Sr4MnN4 (space group Pnma) was studied in DFT-r2SCAN, where its energy of formation equals -0.8 eV/atom.

Within DFT-r2SCAN, Pt2Ni4Co3 (space group C2/m) is found to have an energy of formation of -0.1 eV/atom.

Within r²SCAN+U, TlNpO5C (space group P63/mmc) is found to have an energy of formation of -2.3 eV/atom.

C6H2N3O7Tl (space group P21/c) was studied in r²SCAN+rVV10, where its energy of formation equals -0.2 eV/atom.

Within r²SCAN+rVV10, Sr2NaSbO (space group P4/mmm) is found to have an energy of formation of -1.8 eV/atom.

In2IrMg3La3 (space group P-62m) was studied in DFT-r2SCAN, where its energy of formation equals -0.5 eV/atom.

Within DFT-r2SCAN, RaLi4As2 (space group R-3m) is found to have an energy of formation of -0.9 eV/atom.

Ga2TlRbCl8 (space group R-3) was studied in r²SCAN+rVV10, where its energy of formation equals -1.6 eV/atom.

MnCu3Li4O8 (space group R-3m) was studied in r²SCAN+U, where its energy of formation equals -1.5 eV/atom.

Within DFT-r2SCAN, Cr4RhPd (space group F-43m) is found to have an energy of formation of 0.2 eV/atom.

UTl2Br2Cl4 (space group C2/m) was studied in r²SCAN+U, where its energy of formation equals -1.6 eV/atom.

Within DFT-r2SCAN, SnZn3Ni4 (space group I4/mmm) is found to have an energy of formation of -0.2 eV/atom.

AuZn3 (space group Pm-3n) was studied in DFT-r2SCAN, where its energy of formation equals -0.2 eV/atom. In the lab, AuZn3 (Pm-3n) shows a formation enthalpy of -93.8 kJ/mol (298 K).

Bi2SeSI2 (space group Pm) was studied in r²SCAN+rVV10, where its energy of formation equals -0.5 eV/atom.

Zn2Au5Pd (space group Pbam) was studied in DFT-r2SCAN, where its energy of formation equals -0.2 eV/atom.

Within DFT-r2SCAN, Nb2TaSb (space group P42/mmc) is found to have an energy of formation of -0.3 eV/atom.

Within r²SCAN+rVV10, PdNiBa2Sb2 (space group P-6m2) is found to have an energy of formation of -0.9 eV/atom.

Nb4AuSnC2 (space group P-6m2) was studied in DFT-r2SCAN, where its energy of formation equals -0.5 eV/atom.

Pd3Nb2 (space group I4/mmm) was studied in DFT-r2SCAN, where its energy of formation equals -0.3 eV/atom.

Within DFT-r2SCAN, SnZnMg2Sr (space group I4mm) is found to have an energy of formation of -0.4 eV/atom.

Within DFT-r2SCAN, Mg14SiSb (space group P-6m2) is found to have an energy of formation of 0.0 eV/atom.

CsCl-type CsF was studied in DFT-r2SCAN, where its energy of formation equals -2.8 eV/atom. Experiment gives CsF (Fm-3m) a formation enthalpy of -554.7 kJ/mol (298 K).

TiTaNb (space group P3m1) was studied in DFT-r2SCAN, where its energy of formation equals 0.0 eV/atom.

Cs2Mn3I8 (space group C2/m) was studied in r²SCAN+U+rVV10, where its energy of formation equals -1.1 eV/atom.